Computed values

DFT-PBEsol gives Sr2CuIrIn4 (Amm2) a Debye characteristic temperature from elastic data of 222.9 K.
DFT-PBEsol predicts that WTiSi2 (P21/m) has a Debye characteristic temperature from elastic data of 483.3 K.